| crystal | space group | case | functional | remark | defect formation energy [eV] |
|---|---|---|---|---|---|
| Co2AuS4 | I41/amd, No. 141 | neutral vacant Au site, 28-atom supercell, referenced to the pure elements | SevenNet-l3i5 (machine-learned potential) | - | 1.14 |
| Hf3Ti2W3C4 | P3m1, No. 156 | neutral vacant W site (site 3 of 3), 48-atom supercell, referenced to the pure elements | r2SCAN+SOC | doubtful: it includes the strain energy of another functional's geometry | 1.52 |
| La5Ru3Ga2 | I213 | neutral La vacancy (16-fold site), 40-atom cell, from the pure elements | PBEsol | doubtful | 2.95 |
| NaSrTa2O6 | Cmmm, No. 65 | neutral O self-interstitial, 30-atom supercell, referenced to the pure elements | vdW-DF2 | doubtful: it includes the strain energy of another functional's geometry | -1.65 |